Computed values

We ran MACE-MPA-0 (machine-learned potential) on a (11-20)-oriented surface of trigonal In2Ga2AsSb3 (space group P3m1, #156) (4.4 Å film) and found that its surface energy γ is 0.31 J m-2.

When a (11-20)-oriented surface of hexagonal LiBaP (space group P-6m2, #187) (13.1 Å film) is calculated with WC, the surface energy γ is 0.86 J m-2.

When a (110)-oriented surface of cubic RuPdAs (space group F-43m, #216) (6.1 Å film) is calculated with PBEsol, the surface energy γ is 1.62 J m-2.

When the (100) surface of SrO2 (space group Immm) (10.5 Å film) is calculated with HISS (remark: doubtful: it includes the strain energy of another functional's geometry), the surface energy γ is 0.87 J m-2.